r2SCAN ΔSCF on r2SCAN+rVV10 geometries run on bare CoSi2(111), ending in a Si-Co-Si trilayer, surface Si atom (bonded to 3 Co and 3 Si, and to C of the adsorbate; 0.1 Å below the adsorbate-free surface's top heavy atom) beside intact adsorbed Pt(MeCp)Me3, coverage 0.91 per nm² (remark: its lab check passed, but had no case like this) finished: Si 2p3/2 core-level binding energy (CLBE, Fermi-level reference, aligned to one measured peak) = 99.15 eV, Si 2p3/2 chemical shift referenced to the substrate's own Si 2p3/2 line = -0.23 eV, initial-state Si 2p3/2 chemical shift referenced to the substrate signal = -0.04 eV, final-state component of the Si 2p3/2 CLS (referenced to the substrate line) = -0.19 eV
HSE06 ΔSCF on r2SCAN+rVV10 geometries run on a-Si3N4 surface at coverages of 4.3 nm⁻² for NH2 and 4.3 nm⁻² for NH, surface Si atom (bonded to 4 N; 3.6 Å below the adsorbate-free surface's top heavy atom) beside intact adsorbed RuO4, areal coverage of 0.86 per square nanometer (remark: its lab check passed, but had no case like this; one small patch, and a learned potential made the glass; the surface is metastable, as it has a lower form; a bond of the surface opens) finished: Si 2p3/2 core ionization energy (relative to the vacuum level of the surface with no adsorbate, calibrated using one experimental peak) = 105.46 eV, Si 2p3/2 chemical shift referenced to the substrate's own Si 2p3/2 line = 0.20 eV
HSE06 ΔSCF on r2SCAN+rVV10 geometries run on Si(111) slab with every first-layer Si singly terminated by H, surface Si atom (bonded to 3 Si, and to C of the adsorbate; 0.1 Å above the adsorbate-free surface's top heavy atom) beside reacted C2H4 (turned into C2H5 (with H from the slab, on Si)), areal coverage of 0.87 per square nanometer (remark: other products may be lower) finished: Si 2p3/2 core ionization energy (relative to the vacuum level of the surface with no adsorbate, calibrated using one experimental peak) = 104.17 eV, Si 2p3/2 chemical shift referenced to the substrate's own Si 2p3/2 line = 0.11 eV
HSE06 ΔSCF on r2SCAN+rVV10 geometries run on dehydrated amorphous SiO2 surface exposing strained silicon atoms and bearing 1.4 free OH groups per square nanometer, surface Si atom (bonded to 4 O, and to N of the adsorbate; 1.4 Å below the adsorbate-free surface's top heavy atom) beside intact adsorbed HfCp(NMe2)3, areal coverage of 0.69 per square nanometer (remark: its lab check passed, but had no case like this; one small patch, and a learned potential made the glass; the surface is metastable, as it has a lower form; partly dissociated, with a bond stretched by over 18%) finished: Si 2p3/2 core ionization energy (relative to the vacuum level of the surface with no adsorbate, calibrated using one experimental peak) = 109.10 eV, Si 2p3/2 chemical shift referenced to the substrate's own Si 2p3/2 line = 0.25 eV
r2SCAN ΔSCF on r2SCAN+rVV10 geometries run on bare Co(0001), Si atom (in Cl2Si; bonded to 2 Cl, and to 2 Co of the surface) of reacted SiH2Cl2 (split into Cl2Si (on Co) and 2 × H (on Co)), coverage 1.19 per nm² (remark: its lab check passed, but had no case like this; other products may be lower) finished: Si 2p3/2 core-level binding energy (CLBE, Fermi-level reference, aligned to one measured peak) = 100.41 eV
PBEsol ΔSCF on r2SCAN+rVV10 geometries run on clean (100) surface of TiN, Si atom (bonded to H and 3 N, and to N of the surface) of intact adsorbed SiH(NMe2)3, areal coverage of 0.86 per square nanometer (remark: its lab check passed, but had no case like this; the hole is probably overscreened in this small cell) finished: Si 2p3/2 core-level binding energy (CLBE, Fermi-level reference, aligned to one measured peak) = 102.07 eV
RPBE ΔSCF on r2SCAN+rVV10 geometries run on clean (010)-oriented NiSi surface (Pnma convention, b shorter than a and c), Si atom (in F3Si; bonded to 3 F, and to Si of the surface) of reacted SiF4 (split into F3Si (on Si) and F (on Si)), areal coverage of 0.89 per square nanometer (remark: its lab check passed, but had no case like this; the thin slab distorts; the surface is metastable, as it has a lower form; other products may be lower) finished: Si 2p3/2 core-level binding energy (CLBE, Fermi-level reference, aligned to one measured peak) = 102.17 eV, Si 2p3/2 chemical shift referenced to the substrate's own Si 2p3/2 line = 2.49 eV
RPBE ΔSCF on r2SCAN+rVV10 geometries run on clean (001) face of TiSi2 in the C54 structure, surface Si atom (bonded to Si and 3 Ti, and to C of the adsorbate; 0.1 Å above the adsorbate-free surface's top heavy atom) beside intact adsorbed W(CO)6, areal coverage of 0.64 per square nanometer (remark: its lab check passed, but had no case like this; the thin slab distorts; the surface is metastable, as it has a lower form; at best metastable, as a reacted form is lower) finished: Si 2p3/2 core-level binding energy (CLBE, Fermi-level reference, aligned to one measured peak) = 99.41 eV, Si 2p3/2 chemical shift referenced to the substrate's own Si 2p3/2 line = 0.33 eV
HSE06 ΔSCF on r2SCAN+rVV10 geometries run on surface-hydroxylated (0001) α-Al2O3 (areal density of bridging OH = 15.3 nm⁻²), Si atom (in Cl5Si2; bonded to 2 Cl and Si, and to 3 O of the surface) of the adsorbed product of the step O-H* + Si2Cl6 → O-Si(SiCl3)Cl2* + HCl (SiCl3 = trichlorosilyl), areal coverage of 0.73 per square nanometer (remark: its lab check passed, but had no case like this; the product may have lower forms) finished: Si 2p3/2 core ionization energy (relative to the vacuum level of the surface with no adsorbate, calibrated using one experimental peak) = 106.44 eV
r2SCAN ΔSCF on r2SCAN+rVV10 geometries run on bare AlN(10-10), Si atom (in ClH2Si; bonded to 2 H and Cl, and to N of the surface) of reacted SiH2Cl2 (split into ClH2Si (on Al and N) and Cl (on Al)), coverage 1.08 per nm² (remark: its lab check passed, but had no case like this; other products may be lower) finished: Si 2p3/2 core ionization energy (relative to the vacuum level of the surface with no adsorbate, calibrated using one experimental peak) = 106.80 eV
PBEsol ΔSCF on r2SCAN+rVV10 geometries run on Si0.5Ge0.5(100)-(2×1):H with one H per dimer atom, surface Si atom (bonded to Si and Ge, and to 2 O of the adsorbate; level with the adsorbate-free surface's top heavy atom) beside intact adsorbed O3, areal coverage of 0.82 per square nanometer (remark: one random arrangement of the alloy; at best metastable, as a reacted form is lower; a bond of the surface opens) finished: Si 2p3/2 core ionization energy (relative to the vacuum level of the surface with no adsorbate, calibrated using one experimental peak) = 105.61 eV, Si 2p3/2 chemical shift referenced to the substrate's own Si 2p3/2 line = 1.53 eV
r2SCAN ΔSCF on r2SCAN+rVV10 geometries run on OH-terminated amorphous InGaZnO4 (6.9 OH nm⁻²), Si atom (bonded to H and 3 N, and to O of the surface) of intact adsorbed SiH(NMe2)3, areal coverage of 0.86 per square nanometer (remark: its lab check passed, but had no case like this; one small patch, and a learned potential made the glass; the surface is metastable, as it has a lower form; at best metastable, as a reacted form is lower) finished: Si 2p3/2 core ionization energy (relative to the vacuum level of the surface with no adsorbate, calibrated using one experimental peak) = 106.07 eV